First-principles data

- Si2AsP, 2D sheet, -1% biaxial strain in its plane: HSE06@PBE (remark: doubtful) electron affinity 3.5 eV
- trigonal tin nitride Sn3N4 in P31c, No. 159: DFT (r2SCAN) (remark: doubtful) hole mass (harmonic mean over directions) 1.494 m_e